{"compound": "Sr₄Li₄Cu₃AgO₈", "space_group": "Pm", "method": "GGA-PBEsol", "average volume per atom [Å3/atom]": 13.9}
{"compound": "(001)-oriented Sc₃SeS₂ surface", "space_group": "Immm", "system": "22.2-Å-thick slab", "method": "r²SCAN", "work function φ [eV]": 2.96}
{"compound": "Ga3Al4BN8", "space_group": "Cm", "system": "neutral N vacancy (site 2 of 6), 48-atom cell", "method": "DSH", "theoretical maximum bandgap in the neighbourhood of the Fermi energy [eV]": 2.479, "theoretical highest occupied to lowest unoccupied eigenvalue gap [eV]": 1.522, "total magnetization of the cell [μ_B]": 1, "highest spin moment of any atom [μ_B]": 0.072}
{"compound": "Sc₃ZnS", "space_group": "Cmcm", "method": "GGA-PBEsol", "D(E) averaged from about 0.4 eV below to about 0.4 eV above EF [states/eV per atom]": 0.752, "G_Hill [GPa]": 45.32, "Young's modulus (Voigt–Reuss–Hill average) [GPa]": 115.1, "Hill-averaged Poisson ratio": 0.270, "longitudinal sound velocity vl (polycrystalline) [km s⁻¹]": 6.010, "speed of sound (shear waves, polycrystal) [km s⁻¹]": 3.373}
{"compound": "permingeatite (Cu₃SbSe₄)", "system": "Bi on the Cu site (site 2 of 2), sublattice concentration 1/24", "method": "LDA", "D(E) averaged from about 0.4 eV below to about 0.4 eV above EF [states/eV per atom]": 0.401}
{"compound": "Nb4GeSe8", "space_group": "C2/m", "method": "rVV10", "D(E) averaged from about 0.4 eV below to about 0.4 eV above EF [states/eV per atom]": 0.541}
{"compound": "Cr₂FeGaN", "space_group": "P4/mmm", "system": "neutral antisite Cr on the Fe sublattice, periodic cell with 30 atoms", "method": "GGA-PBEsol", "D(E) averaged from about 0.4 eV below to about 0.4 eV above EF [states/eV per atom]": 0.968, "spin polarization ratio near the Fermi energy [%]": -4.15, "total magnetization of the cell [μ_B]": 7.198, "highest spin moment of any atom [μ_B]": 1.165}
{"compound": "Ge₃BiGaTe₆", "space_group": "Cm", "system": "neutral interstitial Cu, periodic cell with 33 atoms", "method": "rMS-RPBEl", "D(E) averaged from about 0.4 eV below to about 0.4 eV above EF [states/eV per atom]": 0.320}
{"compound": "VSn₂Se₆", "space_group": "P3̄1m", "method": "r2SCAN+rVV10", "remark": "doubtful: it includes the strain energy of another functional's geometry", "heat of formation [eV per atom]": -0.50}
{"compound": "TaAu5", "space_group": "Amm2", "system": "(010) surface, 5.6 Å film", "method": "LDA", "remark": "doubtful: it includes the strain energy of another functional's geometry", "E_surf [J/m²]": 1.84}
{"compound": "γ-Mg₂GeO₄", "system": "Te on the Mg site, sublattice concentration 1/16", "method": "HSE", "ΔE_sub [eV]": 9.69}
{"compound": "CoPtNi5", "space_group": "R3m", "system": "(11-20) surface, 6.4 Å film", "method": "EAM (force field)", "E_surf [J/m²]": 2.20}